DFT results

With r²SCAN+D4, we obtain for the (01-13) surface plane of Ra2N (space group P-3m1, trigonal) an electron work function of 2.2 eV.